Calculated properties

We ran HSE on monoclinic Ru4NiAl4Ge (Cm, monoclinic) and found that its E_f is -0.84 eV/atom.
We ran SevenNet-0 (machine-learned potential) on β-Li3TaO4 (C2/c, monoclinic) and found that its E_f is -2.53 eV/atom.
When a nanosheet of monoclinic HfS2Cl2 (C2/m, monoclinic) (1-layer-thick film) is calculated with MS2 (remark: doubtful: it includes the strain energy of another functional's geometry), the E_f is -1.46 eV/atom.
When hexagonal Na3Sr3P2Sb (P-62m, hexagonal) is calculated with GGA-PBEsol, the E_f is -0.81 eV/atom.
We ran PET-OMat-S (machine-learned potential) on Au3In4Sb2 (Immm) and found that its E_f is -0.16 eV/atom.
When monoclinic TaNb2WMo4 (P2/m, monoclinic) is calculated with DFT-LDA, the E_f is -0.09 eV/atom.
When Sn4MgZnO6 (Pm) is calculated with r²SCAN, the E_f is -1.50 eV/atom.
We ran r²SCAN on orthorhombic V3B3C (Cmcm, orthorhombic) and found that its E_f is -0.79 eV/atom.